Computed values

Within HSE03, an atomically thin sheet of InSe is found to have an electron affinity χ of 3.61 eV.